Calculated properties

r²SCAN+rVV10 gives K replacing Cd in wurtzite CdS a Bader charge on K for defect charge state q = +1 of 0.78 e and a Bader charge on K for defect charge state q = -1 of 0.79 e.

r2SCAN gives K in an interstitial position in InAl3P4 [P-43m] (an ordered alloy) (remark: this charge state isn't settled) a Bader charge on K for defect charge state q = -1 of 0.72 e.